- monoclinic AlNbO4 (space group C2/m): G0W0 from r2SCAN, before the exciton one-shot GW bandgap before subtracting the exciton binding energy 6.06 eV
- Mo₃Na₂Te₃O₁₆ (space group C2): G0W0 from r2SCAN, before the exciton one-shot GW bandgap before subtracting the exciton binding energy 4.23 eV
- rocksalt SrS (space group Fm3̄m): G0W0 from r2SCAN, before the exciton one-shot GW bandgap before subtracting the exciton binding energy 4.41 eV
- orthorhombic InAgS₂: G0W0 from r2SCAN, before the exciton one-shot GW bandgap before subtracting the exciton binding energy 1.66 eV
- AlYSe₃ (space group P2₁/c): G0W0 from r2SCAN, before the exciton one-shot GW bandgap before subtracting the exciton binding energy 3.26 eV
- Na₃SbSe₃ (space group P2₁3): G0W0 from r2SCAN, before the exciton one-shot GW bandgap before subtracting the exciton binding energy 3.29 eV
- wolframite NbInO₄: G0W0 from r2SCAN, before the exciton one-shot GW bandgap before subtracting the exciton binding energy 5.05 eV
- ZrCaN₂ (space group R3̄m): G0W0 from r2SCAN, before the exciton one-shot GW bandgap before subtracting the exciton binding energy 1.49 eV
- CdInAlO4 (space group Cmcm): G0W0 from r2SCAN, before the exciton one-shot GW bandgap before subtracting the exciton binding energy 3.35 eV
- beta-GaSe (space group P63/mmc): G0W0 from r2SCAN, before the exciton one-shot GW bandgap before subtracting the exciton binding energy 2.22 eV
- SnZrO₄ (space group Cmmm): G0W0 from r2SCAN, before the exciton one-shot GW bandgap before subtracting the exciton binding energy 4.44 eV
- TaGaSr₂O₆ (space group I4/m): G0W0 from r2SCAN, before the exciton one-shot GW bandgap before subtracting the exciton binding energy 6.36 eV
- MoNa₂O₄ (space group Fd3̄m): G0W0 from r2SCAN, before the exciton one-shot GW bandgap before subtracting the exciton binding energy 7.48 eV
- Zn₂BaO₃ (space group Cmc2₁): G0W0 from r2SCAN, before the exciton one-shot GW bandgap before subtracting the exciton binding energy 3.98 eV
- V₂O₅ (space group Pnma): G0W0 from r2SCAN, before the exciton one-shot GW bandgap before subtracting the exciton binding energy 3.70 eV
- In2Si2O7 (space group C2/m): G0W0 from r2SCAN, before the exciton one-shot GW bandgap before subtracting the exciton binding energy 5.71 eV